First-principles data

When LuNi4B [P6/mmm] (single-crystalline, (10-11) top surface, in-plane current with I ⟂ [-12-10], specularity parameter p = 0 at all surfaces) is calculated with r2SCAN + a Boltzmann size-effect model (remark: not checked against measurements; its bulk resistivity comes from a calculation that missed its lab check), the thin-film resistivity at 295 K and 5 nm thickness is 32.8 micro-ohm cm, the thin-film resistivity at 295 K and 10 nm thickness is 23.7 micro-ohm cm and the thin-film resistivity at 295 K and 20 nm thickness is 18.9 micro-ohm cm.

We ran r2SCAN-D4//ωB97X-D3(BJ) on gaseous CHFClBr (name: bromochlorofluoromethane) (remark: this method's mean absolute error is over its lab check's limit) and found that its vertical IP is 10.76 eV.